First-principles data

r2SCAN meta-GGA run on La2Ru2Ga3 (P-1), (001) surface, ending in half a plane of Ga over Ru finished: directionally averaged tensile surface stress = 1.4 N/m
r2SCAN meta-GGA run on (110) monoclinic Sr3CuIrO6 surface (C2/c), terminated by O over Sr, from the bulk band edges finished: E_vac − E_VBM = 3.4 eV